Calculated properties

When a NaCuBrI(11-20) slab [P3m1] (4.3 Å thick) is calculated with HSE, the computed minimum vertical band gap is 3.755 eV.

When a Pb3CdSSe3(010) slab [Cm] (8.4 Å thick) is calculated with HISS, the computed minimum vertical band gap is 2.422 eV.